Computed values

* the reaction SiHBr3* → SiBr3* + H* on Si-terminated tetragonal MoSi2(112): harmonic transition-state theory on RPBE//rev-vdW-DF2 log10 of the reverse rate constant in s⁻¹ at 300 °C, per site at unit coverages -3.0, log10 of the reactive sticking coefficient at 300 °C -11.3
* the aqueous cleavage of the Si-O bond of Si(OH)3-OH by acid hydrolysis with H3O⁺, 3 further explicit waters, etchant at 1 mol/L, associative path: ωB97M-V/SMD//B3LYP-D4 (remark: this method missed its lab check; probably too high, as the hydronium must stay beside the bond) E_elec(RC) rel. to isolated reactants -38.4 kJ mol⁻¹, electronic energy of TS1 (Si–O bond formation and H transfer) relative to the separated reactants 3.9 kJ mol⁻¹, relative electronic energy of the adduct intermediate (separated reactants set to zero) -4.3 kJ mol⁻¹, ΔE(TS2, Si–O cleavage + H transfer) vs. separated reactants 3.4 kJ mol⁻¹, ΔEel(separated reactants → product complex) -39.0 kJ mol⁻¹
* CpH adsorbed on bare RuAl(110), coverage 1.00 per nm², intact: vdW-DF2 min. d(C–Ru), adsorbate C to surface Ru 2.38 Å
* interstitial O in amorphous InGaZnO4, at a site where it rests at charge 0 as a peroxide ion, with O bonded to Zn at 1.97 Å, Zn at 2.02 Å, In at 2.52 Å, and O bonded to Ga at 1.92 Å, In at 2.23 Å, Fermi level at the conduction band minimum, against ½O2: HISS (remark: a learned potential made the glass; not checked against measurements, and a related check on crystals missed; one site in one model) formation energy in charge state 0 0.79 eV, formation energy in charge state -2 -1.66 eV
* α-Al2O3(0001) slab with a fluorinated surface holding 10.2 F per nm², reaction Al* + 3 F* + SiH4(g) → Al vacancy + AlHF2(g) + SiH3F(g) at a top Al atom (originally bonded to 3 F and 3 O), with surface reconstruction, 1.37 nm² surface cell: RPBE//r²SCAN+rVV10 (remark: r2SCAN+rVV10 missed its lab check on which materials etch; the starting site has a lower form; the surface has many rebuilt forms, and lower ones may exist) overall energy of reaction per atom etched 3.30 eV
* hafnium dioxide (Pca21), lithium dopant on a hafnium site (Li_Hf), growth conditions chosen to minimise the dopant's formation energy, chemical potentials of -2.8 eV (Li) and -9.15 eV (Hf) referenced to the elements: r²SCAN with HSE06 band edges (remark: not checked against measurements) formation energy at the VBM for charge state +1 4.08 eV, formation energy at the VBM for charge state 0 4.90 eV, formation energy at the VBM for charge state -1 5.88 eV, formation energy at the VBM for charge state -2 7.66 eV, formation energy at the VBM for charge state -3 9.03 eV, defect formation enthalpy with the Fermi energy at midgap -0.10 eV
* amorphous Ta2O5 with 4.7 OH groups/nm², surface O atom (bonded to 2 Ta, and to Ti of the adsorbate; 1.7 Å below the adsorbate-free surface's top heavy atom) beside the adsorbed product of the step O-H* + Ti(NMe2)4 → O-Ti(NMe2)3* + HNMe2, surface coverage 0.79 nm⁻²: PBEsol ΔSCF on r²SCAN+rVV10 geometries (remark: its lab check passed, but had no case like this; one small patch, and a learned potential made the glass; the surface is metastable, as it has a lower form; the product may have lower forms) binding energy Eb of the oxygen 1s level with respect to the vacuum level of the surface without adsorbates (calibrated to one measured line) 535.12 eV, O 1s core-level shift with respect to the substrate line -0.22 eV
* aqueous half-reaction [TeOF5]⁻ + 2 H⁺ + 2 e⁻ ⇌ [TeF5]⁻ + H2O: LC-ωPBE-D3(BJ)/SMD//B3LYP-D4 with no outer waters (remark: the same calculation in ωB97M-V/SMD missed its lab check; the method's mean absolute error on like measurements is 0.44 V) standard potential E° vs. SHE 1.33 V